[PBEsol ΔSCF on r2SCAN+rVV10 geometries] bare Si0.5Ge0.5(100) slab with surface dimers buckled in a p(2 × 2) pattern, surface Si atom (bonded to 3 Ge, and to N of the adsorbate; 0.4 Å below the adsorbate-free surface's top heavy atom) beside intact adsorbed HfCp(NMe2)3, coverage 0.82 per nm² (remark: its lab check passed, but had no case like this; one random arrangement of the alloy; partly dissociated, with a bond stretched by over 18%; at best metastable, as a reacted form is lower): Si 2p3/2 binding energy (referenced to the vacuum level of the adsorbate-free surface, calibrated to one measured line) = 104.64 eV, ΔBE(Si 2p3/2) vs. the substrate peak = 0.35 eV
[r2SCAN+rVV10//rev-vdW-DF2] reaction Ni(tmeda)Cl* + Al(CH3)3Cl* → Ni(tmeda)(CH3)Cl* + Al(CH3)2Cl* on Al-terminated Ni2Al3(10-11), tmeda: tetramethylethylenediamine (remark: this method puts whole depositions too far uphill; a bond is so stretched that an adsorbate may be little more than its pieces): reaction energy with each species adsorbed separately = 0.02 eV
[DFT-HSE06] θ-Al2O3 in C2/m, defect pair of an Al vacancy defect and a Hf dopant on an Al site, charge 0, spin 1, on the Al site with 4 O at a mean 1.77 Å and the Al site with 4 O at a mean 1.77 Å, about Cs symmetry, nucleus: Al with 6 O at 1.86 to 2.02 Å, 1.89 Å from the atom with the most spin, mean of 2 alike (remark: the ground state is unsure; the isotropic part lacks core polarization): ²⁷Al principal hyperfine constant Aii (smallest in magnitude) = -9.74 MHz, ²⁷Al principal hyperfine constant Aii (middle in magnitude) = -11.4 MHz, largest-magnitude principal value of the ²⁷Al hyperfine tensor = -11.5 MHz
[rev-vdW-DF2] a 6-atom Cu cluster on bare Ge(100), with buckled dimers (p(2×2)), lowest form found, unreacted with the surface (remark: the same calculation in r2SCAN+rVV10 missed its lab check; an atom lies within the surface; includes a change of depth between the clusters; rests on an intact structure that is metastable against reacting with the surface): energy cost of dividing into two surface-bound clusters with 4 and 2 atoms = 0.35 eV, energy cost of dividing into two surface-bound clusters with 3 and 3 atoms = 0.07 eV